Q: What does r2SCAN meta-GGA give for K2 Li2 Te4 Zr1 [C222]?
A: The lowest optical-branch frequency at the BZ center (negative for an imaginary mode) is 32.51 1/cm, the mean high-frequency relative permittivity is 4.575 and the direction-averaged n(0) is 2.139.

Q: What does HISS give for AgYSSe [R3m]?
A: The lowest optical-branch frequency at the BZ center (negative for an imaginary mode) is 37.31 1/cm.

Task: estimate the rVV10 result for Pt3 S2 Se3 Te1 [Cm] (-2% uniaxial strain along [010]).
Answer: lowest optical-branch frequency at the BZ center (negative for an imaginary mode) 64.34 1/cm

Q: What does PET-OMat-S+D3(BJ) (machine-learned potential) give for As1 Ca1 I1 Mg1 [R-3m]?
A: The lowest optical-branch frequency at the BZ center (negative for an imaginary mode) is 40.74 1/cm.